Simulation summary

At the LAK with a full core hole on r2SCAN geometries level, an O atom (neighbours Ga at 1.83 Å (which has 4 O), Ga at 1.92 Å (4 O), In at 2.06 Å (5 O); 1.38 Å from the defect) at an O vacancy (charge +2; the missing O was bonded to 1 In, 2 Ga and 1 Zn; nearest metals Ga at 2.1 Å, Ga at 2.2 Å, In at 2.5 Å, Zn at 2.8 Å and Ga at 3.7 Å) in a-InGaZnO<sub>4</sub> at a low density of 5.53 g/cm³ (broadening width 1 eV, energies corrected to reproduce the experimental peak in ZnO) (remark: not checked against measurements; a learned potential made the glass) shows an O K-edge XAS peak cross-section (1st of 5 peaks) of 1.03 Mb, an O K-edge XAS peak cross-section (peak 2 of 5) of 0.77 Mb, an O K-edge XANES peak cross-section (peak 3 of 5) of 0.60 Mb, an oxygen K-edge X-ray absorption cross section at peak 4 of 5 of 0.52 Mb and an oxygen K-edge X-ray absorption cross section at peak 5 of 5 of 0.51 Mb.